Calculated properties

- TiPtSi [Pnma]: PET-OMAD-S (machine-learned potential) Hill-averaged shear modulus GH 89.64 GPa, E_VRH 231.9 GPa, VRH Poisson's ratio 0.293, isotropic aggregate VP 5.450 km/s, polycrystalline shear wave velocity 2.947 km/s, Debye temperature derived from elastic moduli 401.2 K
- Mg1 Ru2 [Fd-3m]: DFT (LDA) (remark: doubtful: it includes the strain energy of another functional's geometry) E_f 0.2 eV/atom
- ordered Sr0.5Ca0.5O [P4/mmm]: DFT (LDA) Hill-averaged shear modulus GH 72.68 GPa, E_VRH 180.0 GPa, highest zone-center phonon frequency of the computed cell 388.5 1/cm, excess enthalpy over a mechanical mixture of Fm-3m SrO and Fm-3m CaO 55.20 meV atom⁻¹, VRH Poisson's ratio 0.238, isotropic aggregate VP 6.866 km/s
- N4 Ta1 Ti2 Zr1 [P4mm]: DFT-PBE E_f -1.5 eV/atom
- Ag1 Cu2 Ni1 [P4/mmm]: DFT-PBEsol basal-plane ρλ 9.342 10⁻¹⁶ Ω m², bulk resistivity × MFP, c direction 8.339 10⁻¹⁶ Ω m², VRH Poisson's ratio 0.351, isotropic aggregate VP 4.926 km/s, polycrystalline shear wave velocity 2.357 km/s, Debye temperature derived from elastic moduli 341.0 K
- SiGe [P-3m1], +1% biaxial strain in the (0001) plane: DFT-HSE06 calculated band-gap energy 0.5 eV; vs observed: Si0.5Ge0.5 (alloy, amorphous): optical gap 1.43 eV (film, hydrogenated a-Si,Ge:H, about 50 at.% Ge, magnetron sputtered, Tauc plot)
- defect chalcopyrite HgAl2Te4: PET-MAD-S 1.6 (machine-learned potential) V/N 33 Å³/atom
- Ba1 H1 I1 [P4/nmm]: DFT-PBEsol bulk elastic modulus 29 GPa
- Ir1 Ni1 [P-3m1]: LDA (VWN) (remark: doubtful) magnetization M 0.0 Bohr magnetons per atom
- 3R-CaSi2, +2.4% uniaxial strain parallel to [11-20]: PET-OMat-S (machine-learned potential) strain energy 4.441 meV atom⁻¹, uniaxial stress (+ tensile, − compressive) 2.497 GPa
- Li2 N2 Zr1 [P-3m1], -1.6% (0001) biaxial strain: DFT (LDA) calculated band-gap energy 1.5 eV
- zinc-blende GaAs [F-43m], +2.4% biaxial strain in the (001) plane: DFT-PBEsol Hill-averaged shear modulus GH 41.37 GPa, E_VRH 101.2 GPa, strain energy 8.745 meV atom⁻¹, average in-plane stress (tensile positive) 2.511 GPa, VRH Poisson's ratio 0.223, isotropic aggregate VP 4.742 km/s; vs observed: unstrained GaAs (F-43m): shear modulus 46.6 GPa, Poisson's ratio 0.24, longitudinal speed of sound 5.24 km/s; unstrained GaAs (zincblende, F-43m): Young's modulus 120 GPa